Computed values

According to r2SCAN+rVV10, RbInSb2Te4 (R-3m) has a crystal density of 5.77 g/cm³, an energy relative to competing phases of 106 meV atom⁻¹ and a cohesive energy of 2.78 eV atom⁻¹.
At the r2SCAN+rVV10 level, ScInPb₆ (Fm3̄m, No. 225) shows a crystal density of 10.38 g/cm³, an energy relative to competing phases of 82 meV atom⁻¹, a cohesive energy of 3.26 eV atom⁻¹ and a density of states at the Fermi level of 0.57 per eV per atom.
At the r2SCAN level, LiOsPt₂ (P6̄m2, No. 187) shows a crystal density of 17.07 g/cm³, an energy relative to competing phases of 293 meV atom⁻¹, a cohesive energy of 5.38 eV atom⁻¹ and a density of states at the Fermi level of 0.60 per eV per atom.
According to r2SCAN, W₃Be₂B₂ (Imm2, No. 44) has a crystal density of 13.86 g/cm³, an energy relative to competing phases of 19 meV atom⁻¹, a cohesive energy of 6.61 eV atom⁻¹ and a density of states at the Fermi level of 0.25 per eV per atom.